Simulation summary

orthorhombic Ti4N3 [#65], uniaxial [010] strain of -2.25%, laterally clamped | r²SCAN (remark: without LO-TO splitting) | highest-frequency Γ mode without LO–TO splitting: 652 cm-1
rhombohedral magnesium cyanamide (MgCN2) [#166], +1% strain applied along the [0001] axis | GW (G0W0@r2SCAN) | theoretical VBM–CBM gap: 6.4 eV